Simulation summary

[rVV10] Sn2C3 (Imma) (remark: without LO-TO splitting): highest-frequency Γ mode without LO–TO splitting = 1019 1/cm